At the PBEsol ΔSCF on r2SCAN+rVV10 geometries level, a surface Zn atom (bonded to 3 O, and to I of the adsorbate; 1.2 Å below the adsorbate-free surface's top heavy atom; one of 2 alike) beside reacted SiH2I2 (split into SiH2 (on O) and 2 × I (on Zn)) on hydroxylated wurtzite ZnO(0001), with 5.6 bridging OH per nm² (coverage 0.92 per nm²) (remark: its lab check passed, but had no case like this; the slab has an unscreened polarization field; the slab's own field lowers the top's lines by roughly 0.2 eV against the substrate's; other products may be lower) shows a Zn 2p3/2 core-level shift with respect to the substrate line of 0.31 eV.

At the HSE06 ΔSCF on r2SCAN+rVV10 geometries level, a Zn atom (bonded to 2 C, and to O of the surface) of intact adsorbed ZnEt2 on non-crystalline InGaZnO4 carrying 6.9 OH per nm² of surface (areal coverage of 0.43 per square nanometer) (remark: not checked against measurements; one small patch, and a learned potential made the glass; the surface is metastable, as it has a lower form) shows a Zn 2p3/2 binding energy shift with respect to the Zn atom bonded to 2 C in ZnEt2 vapour of -1.94 eV.